Simulation summary

Nb4VCrC2N4 in Cm by r2SCAN => shortest center-to-vertex distance in the Cr coordination polyhedron 2.081 angstrom, maximum distance from Cr to its first-shell neighbors 2.162 angstrom
CrAu4 in C2/m by PBEsol => shortest center-to-vertex distance in the Cr coordination polyhedron 2.828 angstrom, maximum distance from Cr to its first-shell neighbors 2.877 angstrom